Computed values

Crystal, System, Theory, Remark, C_Q(¹⁷O) [MHz], Asymmetry η_Q of the quadrupole coupling tensor
non-crystalline In-Zn oxide of metal composition In:Zn = 1:3, "O atom (bonded to 4 Zn; 2.80 Å from the defect) at an O vacancy (charge 0; the missing O was bonded to 1 In and 3 Zn; nearest metals Zn at 1.7 Å, In at 1.9 Å, Zn at 2.1 Å, Zn at 2.4 Å and Zn at 3.2 Å)", DFT (r2SCAN), such values missed their lab check; a learned potential made the glass; it may ionize in a larger cell, -3.75, 0.36